* Ru(0001) slab with an ordered (2×2) overlayer of O adatoms in threefold hcp positions (¼ monolayer), surface Ru atom (bonded to 9 Ru, and to Cl of the adsorbate; 1.2 Å below the adsorbate-free surface's top heavy atom; one of 2 alike) beside the adsorbed product of the step MoO2Cl2 → MoO2Cl* + Cl*, surface concentration Γ = 0.99 nm⁻²: RPBE ΔSCF on r²SCAN+rVV10 geometries (remark: its lab check passed, but had no case like this; the product may have lower forms) Ru 3d5/2 core-electron binding energy (CEBE) from EF on a scale anchored to one measured line 279.59 eV, ΔBE(Ru 3d5/2) vs. the substrate peak -0.40 eV